First-principles data

monoclinic HfO₂ (space group P2₁/c), pair made of a Ba-on-Hf substitution and a Ca-on-Hf substitution; HSE06 (remark: the host may rearrange around Ba_Hf–Ca_Hf(0)); magnetic moment (q = 0): 0 μB